Task: estimate the r2SCAN ΔSCF on r2SCAN+rVV10 geometries result for a surface Co atom (bonded to H and 9 Co, and to 2 B of the adsorbate; level with the adsorbate-free surface's top heavy atom) beside reacted B2H6 (split into B2H5 (on Co) and H (on Co)) on bare Co(0001) (coverage 1.19 per nm²) (remark: its lab check passed, but had no case like this; other products may be lower; about the mean of a spin-split line).
Answer: Co 2p3/2 relative binding energy (substrate line set to zero) 0.12 eV, initial-state term of ΔE_B(Co 2p3/2) relative to the substrate line -0.01 eV and final-state relaxation term in BE(Co 2p3/2) − BE(substrate Co 2p3/2) 0.13 eV

Task: estimate the PBEsol ΔSCF on r2SCAN+rVV10 geometries result for a surface Co atom (bonded to 7 Si; 0.7 Å below the surface's top heavy atom; one of 9 alike) of adsorbate-free (111) surface of CoSi2 with Si/Co/Si as its top three atomic layers (remark: its lab check passed, but had no case like this).
Answer: Co 2p3/2 relative binding energy (substrate line set to zero) -0.29 eV